{"compound": "H transfer from adsorbed Cp to the Hf/N-terminated HfN(100) surface to form cyclo[CCHCHCHCH]* and H*", "method": "r2SCAN+rVV10//rev-vdW-DF2", "remark": "not checked against measurements; the program warned about an electronic state", "reaction energy (each species adsorbed separately) [eV]": 0.07}
{"compound": "breakdown of surface-bound Al(CH3)2Cl to adsorbed Al(CH3)Cl and CH3 fragments on Al-terminated θ-CuAl2(001) precovered with 21.9 × 10¹⁴ Cu atoms/cm²", "system": "periodic surface cell of 1.46 square nanometres", "method": "rev-vdW-DF2", "remark": "this method missed its lab check on clean surfaces' barriers; the layer has a lower arrangement that the search missed; the barrier may be too high, as the path starts above the reactants' lowest state; the surface itself rearranges; counts from the reactant's rearranged layer; the top may be too high, as its layer is in a higher form than the reactant's; the layer is metastable", "energy of the transition state relative to the gas-phase reactant [eV]": -0.97, "energy of the transition state less that on the clean surface, both relative to the gas [eV]": 0.01}
{"compound": "Si–N bond-breaking reaction between NH2O⁻ and a cluster mimicking silicon nitride (Si(OH)3-NH2) under aqueous conditions", "system": "1 M etchant, 3 more waters treated explicitly, associative channel", "method": "r2SCAN-D4/SMD//B3LYP-D4", "remark": "this method missed its lab check", "Gibbs energy of the third intermediate relative to the separated reactants (adduct, 25 °C) [kJ/mol]": -17.1, "Gibbs energy of the fourth transition state relative to the separated reactants (Si-N breaks, 25 °C) [kJ/mol]": -11.0, "Gibbs energy of the product complex relative to the separated reactants (25 °C) [kJ/mol]": -55.5}
{"compound": "Al in place of one Co atom 0.1 Å below the Co/Si-terminated CoSi(100) surface", "method": "rev-vdW-DF2", "remark": "this method missed its lab check on pure metals; the clean slab may be magnetic", "substitution energy (Al taken from solid Al, Co returned to ferromagnetic solid Co) [eV]": 0.32}
{"compound": "4H-SiC", "system": "Na-for-Si substitution (NaSi), 4H, Si(k) site, q = -3, defect concentration 1×10²⁰ cm⁻³, free-carrier scattering neglected, directionally averaged", "method": "r2SCAN + T-matrix and Boltzmann transport", "remark": "this method missed its lab check on dopants that give free carriers; the defect's scattering is probably a little low", "lattice thermal conductivity at 300 K (with only the defect's force-constant change) [W/(m K)]": 215}
{"compound": "gaseous Pd(hfac)2⁺", "system": "doublet, cation of: bis(hexafluoroacetylacetonato)palladium", "method": "ωB97X-D3(BJ)", "shortest Pd-O distance (center to ligand) [Å]": 1.935, "longest Pd-O distance (center to ligand) [Å]": 2.036, "smallest O-Pd-O angle [degrees]": 88, "largest O-Pd-O angle [degrees]": 178}
{"compound": "isolated neutral Ag–Ir atom pair", "system": "lowest state identified, atoms colliding head-on, vs. initial relative kinetic energy", "method": "scalar-relativistic ωB97M-V", "remark": "not checked against measurements; lacks spin-orbit coupling, which matters here", "distance of closest approach (at 1 eV) [Å]": 2.028, "distance of closest approach (at 3 eV) [Å]": 1.923, "distance of closest approach (at 10 eV) [Å]": 1.727, "distance of closest approach (at 30 eV) [Å]": 1.491, "distance of closest approach (at 100 eV) [Å]": 1.218}
{"compound": "step in which adsorbed Al(CH3)3 and adsorbed RuCl4 react to give adsorbed Al(CH3)3Cl and adsorbed RuCl3 on Al-terminated RuAl(100)", "method": "optB88-vdW//rev-vdW-DF2", "remark": "the same calculation in rev-vdW-DF2 missed its lab check; close to its periodic image, so may depend on the cell's size; further bonds break past the saddle", "activation barrier from the separately adsorbed reactants [eV]": 0.56}
{"compound": "Mo(110), with half a layer of O in threefold hollows (2×1)", "system": "S atom (in C2H5S; bonded to C, and to 3 Mo of the surface) of reacted EtSH (split into C2H5S (on Mo) and H (on Mo)), coverage 0.89 per nm²", "method": "RPBE ΔSCF on r2SCAN+rVV10 geometries", "remark": "its lab check passed, but had no case like this; other products may be lower", "core-level S 2p3/2 binding energy (from the Fermi level, calibrated to one measured line) [eV]": 162.31}
{"compound": "a-Al2O3 (7.2 OH/nm²)", "system": "MoCl5 adsorbed on a full inhibitor layer of pivalic acid (bound by tBuCOOH + OH* → C5H9O2* + H2O; 3.6 per nm²), 1.11 nm² periodic slab model", "method": "HSE06-D3(BJ)//r2SCAN+rVV10", "remark": "not checked against measurements; one patch of a glass that a learned potential made; the slab has a lower form", "molecular adsorption energy (negative if bound) [eV]": -0.52}
{"compound": "gas-phase reaction Hf(CH3)2Cp2 + SiH(NH2)3 → HfH(CH3)Cp2 + Si(CH3)(NH2)3", "system": "second reactant: a molecular model of a hydride on nitride; surface modeled: silicon nitride", "method": "PBE0-D3(BJ)//ωB97X-D3(BJ)", "remark": "not checked against measurements", "activation enthalpy at 298 K (from separated reactants, singlet path) [kJ/mol]": 63.4}
{"compound": "glassy Si4O5N2", "system": "one HF molecule, most stable site in a single supercell, center 2.52 Å from the nearest unperturbed host atom, shortest guest–host distance d(H–O) = 1.62 Å, static", "method": "r2SCAN+rVV10", "remark": "a learned potential made the glass; for the intact gas, which may also react with the glass", "Bader charge of the molecule [e]": -0.05, "bond length in the molecule [Å]": 0.961, "largest displacement of an atom of the glass [Å]": 0.06, "strain energy of the glass [eV]": 0.07}